Simulation summary

formula & system & functional & remark & onset energy of the oxygen K-edge NEXAFS spectrum at the 0.25 Mb level [eV] & E$_{centroid}$ (O K-edge XAS, 528–548 eV) [eV] & energy of the 1st of 4 peaks in the oxygen K-edge X-ray absorption spectrum [eV] & E$_{peak}$ (O K-edge XAS, 2nd of 4 peaks) [eV] & O K-edge absorption peak energy (3rd of 4 peaks) [eV] & energy position of peak 4 of 4 in the O K-edge X-ray absorption near-edge structure [eV] \\
\hline
underdense amorphous InGaZnO$_4$ of density 4.75 g/cm³ & O atom (neighbours Zn at 1.92 Å (which has 4 O), In at 2.04 Å (4 O), In at 2.11 Å (5 O); 3.0 Å from the defect) at an O vacancy (charge 0; the missing O was bonded to 2 In and 1 Ga; nearest metals Ga at 1.6 Å, In at 1.8 Å, In at 2.4 Å, Ga at 3.4 Å and In at 3.6 Å), 1 eV broadening, energies calibrated against the measured ZnO peak & r2SCAN with half a core hole & such values missed their lab check; a learned potential made the glass & 531.04 & 538.34 & 534.1 & 536.2 & 538.2 & 545.4 \\